{"formula": "underdense amorphous InGaZnO₄ of density 4.75 g/cm³", "case": "In atom (with a share of the trapped electrons; neighbours O at 2.01, 2.18 and 2.21 Å; nearest metal In at 2.77 Å; 2.19 Å from the defect) at an O vacancy (charge 0; the missing O was bonded to 2 In and 1 Zn; nearest metals In at 2.1 Å, In at 2.2 Å, Zn at 2.5 Å, Zn at 2.8 Å and Zn at 3.6 Å)", "xc": "r2SCAN meta-GGA", "remark": "not checked against measurements; a learned potential made the glass; with the core hole its sign may differ", "initial-state In 1s binding-energy shift (relative to its element's mean in the defect-free film) [eV]": 0.52, "initial-state In 1s binding-energy shift (relative to the same atom without the defect) [eV]": 0.43}